Calculated properties

Rh(CH2CHCH2)(CO)2* → Rh(CH2CHCH2)(CO)* + CO* step on a mixed Al/Rh-terminated RhAl(110) slab carrying 5.9 co-adsorbed CH3 per nm², supercell area of 1.01 nm² by rev-vdW-DF2 (remark: the saddle has no imaginary mode on a rigid slab) → Rh-C distance in the transition state (breaking bond) 2.87 Å, net Bader charge on the adsorbate in the transition state -0.83 e, zero-point correction to the forward barrier -0.01 eV
reaction RhCl(CO)2* → RhCl(CO)* + CO* on Si-terminated MnP-type RhSi(011) (axes b < a < c) precovered with 7.6 I per nm², supercell area of 1.58 nm² by rev-vdW-DF2 (remark: the layer rearranges into a higher form than its reference, and a lower one may exist) → Rh-C distance in the transition state (breaking bond) 3.11 Å, magnitude of the transition state's imaginary frequency (rigid slab) 19 cm-1, net Bader charge on the adsorbate in the transition state -1.19 e, zero-point correction to the forward barrier -0.01 eV